{"compound": "K2SrNi(NO2)6", "space_group": "Fm-3", "method": "r2SCAN+U shifted to the HSE06 gap", "direct optical absorption onset E_onset at 10 μm⁻¹ [eV]": 5.25, "α_direct at λ = 589 nm [per μm]": 0.00, "maximum theoretical PV efficiency for a 0.5-micrometer-thick absorber (direct absorption only) [%]": 0.1}
{"compound": "PaLuRa₂O₆", "space_group": "Fm3̄m", "method": "r2SCAN shifted to the HSE06 gap", "direct optical absorption onset E_onset at 10 μm⁻¹ [eV]": 6.27, "α_direct at λ = 589 nm [per μm]": 0.00, "maximum theoretical PV efficiency for a 0.5-micrometer-thick absorber (direct absorption only) [%]": 0.0}
{"compound": "Np₃PbCs₄O₁₂", "space_group": "Im3̄m", "method": "r2SCAN shifted to the HSE06 gap", "direct optical absorption onset E_onset at 10 μm⁻¹ [eV]": 3.93, "α_direct at λ = 589 nm [per μm]": 0.00, "maximum theoretical PV efficiency for a 0.5-micrometer-thick absorber (direct absorption only) [%]": 0.2}
{"compound": "SnTiNa₂Cl₈", "space_group": "P2/m", "method": "r2SCAN+rVV10 shifted to the HSE06 gap", "direct optical absorption onset E_onset at 10 μm⁻¹ [eV]": 0.97, "maximum theoretical PV efficiency for a 0.5-micrometer-thick absorber (direct absorption only) [%]": 26.5}
{"compound": "α-Fe₅LiO₈", "method": "r2SCAN+U shifted to the HSE06 gap", "direct optical absorption onset E_onset at 10 μm⁻¹ [eV]": 3.77, "α_direct at λ = 589 nm [per μm]": 0.00, "maximum theoretical PV efficiency for a 0.5-micrometer-thick absorber (direct absorption only) [%]": 1.2}
{"compound": "IrBaNaH₆", "space_group": "F4̄3m", "method": "r2SCAN shifted to the HSE06 gap with spin–orbit coupling", "direct optical absorption onset E_onset at 10 μm⁻¹ [eV]": 5.43, "α_direct at λ = 589 nm [per μm]": 0.00, "maximum theoretical PV efficiency for a 0.5-micrometer-thick absorber (direct absorption only) [%]": 0.0}
{"compound": "PaCoBa₂O₆", "space_group": "Fm3̄m", "method": "r2SCAN+U shifted to the HSE06 gap", "direct optical absorption onset E_onset at 10 μm⁻¹ [eV]": 4.56, "α_direct at λ = 589 nm [per μm]": 0.00, "maximum theoretical PV efficiency for a 0.5-micrometer-thick absorber (direct absorption only) [%]": 0.0}
{"compound": "elpasolite-type N₂H₈NaAlF₆", "method": "r2SCAN shifted to the HSE06 gap", "direct optical absorption onset E_onset at 10 μm⁻¹ [eV]": 9.77, "α_direct at λ = 589 nm [per μm]": 0.00, "maximum theoretical PV efficiency for a 0.5-micrometer-thick absorber (direct absorption only) [%]": 0.0}
{"compound": "TlNaCs₂F₆", "space_group": "Fm3̄m", "method": "r2SCAN shifted to the HSE06 gap", "direct optical absorption onset E_onset at 10 μm⁻¹ [eV]": 6.36, "α_direct at λ = 589 nm [per μm]": 0.00, "maximum theoretical PV efficiency for a 0.5-micrometer-thick absorber (direct absorption only) [%]": 0.0}
{"compound": "TiUK₂O₆", "space_group": "Fm3̄m", "method": "r2SCAN shifted to the HSE06 gap", "direct optical absorption onset E_onset at 10 μm⁻¹ [eV]": 4.11, "α_direct at λ = 589 nm [per μm]": 0.00, "maximum theoretical PV efficiency for a 0.5-micrometer-thick absorber (direct absorption only) [%]": 0.1}
{"compound": "Tl4SrZn3F12", "space_group": "Im-3m", "method": "r2SCAN shifted to the HSE06 gap", "direct optical absorption onset E_onset at 10 μm⁻¹ [eV]": 5.59, "α_direct at λ = 589 nm [per μm]": 0.00, "maximum theoretical PV efficiency for a 0.5-micrometer-thick absorber (direct absorption only) [%]": 0.0}
{"compound": "MnYBaSe₄", "space_group": "P1̄", "method": "r2SCAN+rVV10 shifted to the HSE06 gap", "direct optical absorption onset E_onset at 10 μm⁻¹ [eV]": 1.08, "maximum theoretical PV efficiency for a 0.5-micrometer-thick absorber (direct absorption only) [%]": 30.4}